DFT results

crystal	space group	system	method	result	observed
ordered Ba$_{0.5}$Ca$_{0.5}$Al$_{2}$O$_{4}$	Pm, No. 6	-	HSE06+BSE	E$_{b}$^exc of the direct-exciton ground state 0.828 eV; optical gap (lowest bright exciton) 5.317 eV; reflectivity R(λ = 589 nm) 9.455 %; real refractive index (589 nm) 1.888	-
B$_{2}$F$_{8}$Sr	P$\bar{3}$m1, No. 164	-	HSE06+BSE	E$_{b}$^exc of the direct-exciton ground state 1.772 eV; optical gap (lowest bright exciton) 8.862 eV; n$_{BSE}$(589 nm) 1.429	-
Ba2Mg4Si3GeO14	Pm	-	HSE06+BSE	E$_{b}$^exc of the direct-exciton ground state 1.384 eV; optical gap (lowest bright exciton) 4.880 eV; n$_{BSE}$(589 nm) 1.696	-
ilmenite-type LiNbO$_{3}$	-	-	G0W0+BSE	E$_{b}$^exc of the direct-exciton ground state 1.010 eV; optical gap (lowest bright exciton) 5.429 eV; n$_{BSE}$(589 nm) 2.104	LiNbO3 (R3c): refractive index 2.3 (at 515 nm)
calcium lead molybdenum oxide CaPbMo$_{2}$O$_{8}$	I$\bar{4}$, No. 82	-	HSE06+BSE	E$_{b}$^exc of the direct-exciton ground state 1.090 eV; optical gap (lowest bright exciton) 3.401 eV; n$_{BSE}$(589 nm) 2.255	-
HfO$_{4}$Si	F$\bar{4}$3m, No. 216	+2.4% uniaxial strain along [110], other dimensions held	G0W0+BSE	E$_{b}$^exc of the direct-exciton ground state 1.247 eV; n$_{BSE}$(589 nm) 1.587	-
AlBBaF$_{2}$O$_{3}$	P6$_{3}$/m, No. 176	at 12 GPa	HSE06+BSE	E$_{b}$^exc of the direct-exciton ground state 1.764 eV; optical gap (lowest bright exciton) 7.934 eV; n$_{BSE}$(589 nm) 1.757	-
SrMgZnF6	P312	-	HSE06+BSE	E$_{b}$^exc of the direct-exciton ground state 2.136 eV; optical gap (lowest bright exciton) 6.556 eV; n$_{BSE}$(589 nm) 1.483	-